First-principles data

[HSE12] Ba2GaSnAs [P21/m, no. 11], (010)-oriented surface, d_slab = 9.2 Å: E_vac − E_VBM = 3.41 eV
[DFT (PBEsol)] NaLuSe2 [R-3m, no. 166], (11-20)-oriented surface, d_slab = 10.0 Å: E_vac − E_VBM = 4.73 eV
[rVV10] InAlSe3 [R3m, no. 160], isolated sheet, 1 layer thick (remark: doubtful): E_vac − E_VBM = 6.24 eV
[HISS] Sn3S5Se, isolated sheet (remark: doubtful): E_vac − E_VBM = 7.52 eV
[MGGAC] Pb2CdS3 [Immm, no. 71], (001)-oriented surface, d_slab = 6.1 Å: E_vac − E_VBM = 4.63 eV
[HSE06 hybrid DFT] Sr2Zr3O8 [C2/m, no. 12], (110)-oriented surface, d_slab = 5.6 Å: E_vac − E_VBM = 6.46 eV
[HSE06 hybrid DFT] GaAl2B2As5 [R3m], (11-20) surface, 3.8 Å film: E_vac − E_VBM = 5.86 eV
[DFT (PBEsol)] CaWO4 [P2/c], (010) surface, 17.3 Å film: E_vac − E_VBM = 7.24 eV
[DFT (PBEsol)] In2AlAs2Sb [Cm, no. 8], (010)-oriented surface, d_slab = 4.3 Å: E_vac − E_VBM = 5.14 eV
[r2SCAN+rVV10] PbHfO3 (lead hafnate) [C2/m, no. 12], (110)-oriented surface, d_slab = 3.7 Å: E_vac − E_VBM = 5.74 eV
[r2SCAN+rVV10] InNiO3 [R3c, no. 161], (11-20)-oriented surface, d_slab = 5.2 Å: E_vac − E_VBM = 6.54 eV
[r2SCAN+rVV10] ordered AlP0.6As0.2Sb0.2 [R3m, no. 160], (11-20)-oriented surface, d_slab = 4.0 Å: E_vac − E_VBM = 5.92 eV
[rVV10] ordered Hf0.5Zr0.5S1.5Se0.5 [C2/m, no. 12], isolated sheet, 3-layer slab: E_vac − E_VBM = 6.15 eV
[TASK] Zr4S7Se [Cm], sheet, 3 layers: E_vac − E_VBM = 6.74 eV
[HSE06 hybrid DFT] Li5CuO4 [P-1, no. 2], (100)-oriented surface, d_slab = 13.2 Å: E_vac − E_VBM = 5.44 eV
[HSE06+D3] NaAlP2Se6 [C2, no. 5], isolated sheet, 3-layer slab: E_vac − E_VBM = 6.69 eV
[HSE06 hybrid DFT] SrBeAsH [P3m1, no. 156], (11-20)-oriented surface, d_slab = 5.9 Å: E_vac − E_VBM = 4.43 eV
[HSE06+D3] In2SeS [Pmn21], sheet, 2 layers: E_vac − E_VBM = 6.34 eV
[r2SCAN+D4] Ga4BP4Sb [R3m, no. 160], (11-20)-oriented surface, d_slab = 7.6 Å: E_vac − E_VBM = 5.00 eV
[DFT (PBEsol)] KCaBrI2 [P21/m, no. 11], (010)-oriented surface, d_slab = 4.6 Å: E_vac − E_VBM = 6.54 eV
[MS1] CaSiN2 [I-42d], (110) surface, 5.5 Å film: E_vac − E_VBM = 4.16 eV
[N12] Tl2HSBr [P21/m], (100) surface, 18.0 Å film: E_vac − E_VBM = 4.68 eV
[HSE06 hybrid DFT] Tl2Cu2GeTe4 [Fmm2, no. 42], (110)-oriented surface, d_slab = 12.4 Å: E_vac − E_VBM = 5.45 eV
[TASK] ordered BeHg0.5Zn0.5Se2 [Cm, no. 8], (010)-oriented surface, d_slab = 9.7 Å: E_vac − E_VBM = 5.86 eV